clean Si(100)-p(2×2) (buckled dimers) + 5.1 HCl/nm², recoil ejection of SiHCl from the surface, kick along the outward normal to the group SiHCl as a whole, which has 2 Si-Si bonds to the surface and whose Si lies 1.93 Å below the highest atom, 1.18 nm² cell at 0 K by r²SCAN (remark: Bader's method divides the host's own bonds unreliably) => initial Bader charge of the Si recoil atom 1.31 e, mean Bader charge on the bonded Si neighbors before the kick -0.03 e